tetragonal (P42/nmc) ZrO2 with Sc on 6.25% of the cation sites and Mo on 3.12% of the cation sites, stress-free, one quasi-random Zr29Sc2MoO64 cell; DFT-HSE06 (remark: the same calculation in r2SCAN+rVV10 missed its lab check); ε_r^S (static, mean): 44.7; smallest principal static relative permittivity, strain-clamped: 19.9; intermediate principal low-frequency dielectric constant at constant strain, ionic plus electronic: 55.5; largest principal static dielectric constant at fixed strain: 58.7